Simulation summary

Compound  Space group  System  Functional  Energy difference ΔE with respect to the unstrained lattice [meV atom⁻¹]  Uniaxial stress (tension positive) [GPa]
trigonal Al1 In1 N2  P3m1, trigonal  +1.5% uniaxial deformation along [0001], cell otherwise fixed  DFT (PBE)  2.813  4.412